| crystal | case | method | mean Born effective charge of Zn (perpendicular to c) [e] | mean Born effective charge of Zn (along c) [e] | mean Born effective charge of Cd (perpendicular to c) [e] | mean Born effective charge of Cd (along c) [e] | mean Born effective charge of O (perpendicular to c) [e] | mean Born effective charge of O (along c) [e] |
|---|---|---|---|---|---|---|---|---|
| wurtzite ZnO alloyed with Cd at 8.33% of the cation sites | (0001) film at +2% biaxial strain, one quasi-random Zn44Cd4O48 cell | r²SCAN+rVV10 | 2.13 | 2.13 | 2.22 | 2.24 | -2.14 | -2.14 |